Compound  System  Theory  Remark  Result
low-density amorphous InGaZnO₄ (5.53 g/cm³)  10 non-hydroxyl O atoms (those within 4 Å of the defect) at interstitial H (charge -1; as a hydroxyl; nearest metals Ga at 2.4 Å, In at 2.6 Å, In at 2.8 Å, Ga at 2.8 Å and In at 2.8 Å)  r2SCAN  not checked against measurements; a learned potential made the glass; the structure isn't a minimum in HSE06; metals trap two of the electrons, and in HSE06 such forms are almost never as stable as charge +1; includes a lasting rearrangement of the glass; without the cell's charged background, about 0.2 eV higher per unit of positive charge  mean initial-state O 1s binding-energy shift (relative to the same atoms without the defect) -0.14 eV
single interstitial Li atom in a-Y₂Si₂O₇  +1 charge state, average over supercells  r2SCAN  a learned potential made the glass  Bader charge of Li (at the start of migration) 0.91 e; net spin moment (at the start of migration) 0 μB; distance from Li to its nearest atom (at the start of migration) 1.87 Å; strain energy of the glass (at the start of migration) 0.54 eV
reaction of HF₂⁻(aq) with the low-k SiOCH model cluster SiF₃-CH₃ that cleaves the Si–C bond  6 additional explicit water molecules, 1 M etchant, associative mechanism  ωB97M-V/SMD//B3LYP-D4  this method missed its lab check; no saddle was found, so a constrained structure stands in for it  electronic energy of the first transition state relative to the separated reactants (Si-F forms and H transfer) 7.6 kJ/mol
gas-phase dissociative ionization e⁻ + ZnEt2(NCMe) → ZnEt2⁺ + MeCN + 2 e⁻  NCMe: acetonitrile  ωB97M-V//ωB97X-D3(BJ)  not checked against measurements  thermochemical threshold energy at 0 K 8.41 eV